Simulation summary

MACE-MPA-0 (machine-learned potential) gives ordered Nb0.75Ta0.25Co (No. 123) (remark: doubtful: it relaxed to a cell whose proportions differ from the given one's by over 8%) an elastic stiffness constant C11 of 238.9 GPa, an elastic stiffness constant C12 of 290.1 GPa, an elastic stiffness constant C13 of 160.4 GPa, an elastic stiffness constant C33 of 234.6 GPa and an elastic stiffness constant C44 of 35.02 GPa.
MACE-MPA-0 (machine-learned potential) predicts that Ag6In2BiSb (No. 187) has an elastic stiffness constant C11 of 58.13 GPa, an elastic stiffness constant C12 of 58.07 GPa, an elastic stiffness constant C13 of 31.48 GPa, an elastic stiffness constant C33 of 84.86 GPa and an elastic stiffness constant C44 of 5.92 GPa.
PET-MAD-S 1.6 (machine-learned potential) gives TlAgPtF6 (No. 149) an elastic stiffness constant C11 of 38.84 GPa, an elastic stiffness constant C12 of 39.52 GPa, an elastic stiffness constant C13 of 19.36 GPa, an elastic stiffness constant C33 of 21.43 GPa and an elastic stiffness constant C44 of 8.48 GPa.
MACE-MPA-0 (machine-learned potential) gives VAu2 (No. 191) (using the NbAu2 cell parameters) an elastic stiffness constant C11 of 123.7 GPa, an elastic stiffness constant C12 of 135.2 GPa, an elastic stiffness constant C13 of 26.06 GPa, an elastic stiffness constant C33 of 179.9 GPa and an elastic stiffness constant C44 of 3.97 GPa.
PBEsol predicts that TiInF6 (No. 166) (remark: doubtful: the cell is unstable against strain in DFT) has an elastic stiffness constant C11 of 29.86 GPa, an elastic stiffness constant C12 of 138.4 GPa, an elastic stiffness constant C13 of 50.17 GPa, an elastic stiffness constant C33 of 110.9 GPa and an elastic stiffness constant C44 of -9.33 GPa.
PBEsol+SOC gives HgAt (No. 225) (remark: doubtful: the cell is unstable against strain in DFT) an elastic stiffness constant C11 of 24.41 GPa, an elastic stiffness constant C12 of 30.61 GPa and an elastic stiffness constant C44 of 2.21 GPa.
PET-OMat-S (machine-learned potential) gives Hf3Fe (No. 223) (remark: not the ground state) an elastic stiffness constant C11 of 132.7 GPa, an elastic stiffness constant C12 of 102.7 GPa and an elastic stiffness constant C44 of -76.66 GPa.
MACE-MPA-0 (machine-learned potential) gives Pd2Ni3In3 (P-62m) an elastic stiffness constant C11 of 88.87 GPa, an elastic stiffness constant C12 of 142.7 GPa, an elastic stiffness constant C13 of 94.13 GPa, an elastic stiffness constant C33 of 93.04 GPa and an elastic stiffness constant C44 of 48.34 GPa.
PET-OMat-S (machine-learned potential) gives MnAu2Sn (No. 225) an elastic stiffness constant C11 of 91.11 GPa, an elastic stiffness constant C12 of 91.22 GPa and an elastic stiffness constant C44 of 20.46 GPa.
PET-OMAD-S (machine-learned potential) gives In2Ga5 (No. 166) an elastic stiffness constant C11 of 56.09 GPa, an elastic stiffness constant C12 of 49.20 GPa, an elastic stiffness constant C13 of 44.24 GPa, an elastic stiffness constant C33 of 43.32 GPa and an elastic stiffness constant C44 of 10.36 GPa.
PET-MAD-S 1.6 (machine-learned potential) gives ZrAuF6 (Fm-3m) an elastic stiffness constant C11 of -83.55 GPa, an elastic stiffness constant C12 of 153.2 GPa and an elastic stiffness constant C44 of 0.03 GPa.
rev-vdW-DF2 predicts that MgSn3O4 (No. 99) (remark: doubtful: the cell is unstable against strain in DFT) has an elastic stiffness constant C11 of 100.7 GPa, an elastic stiffness constant C12 of 75.82 GPa, an elastic stiffness constant C13 of 10.78 GPa, an elastic stiffness constant C33 of 18.78 GPa and an elastic stiffness constant C44 of -7.21 GPa.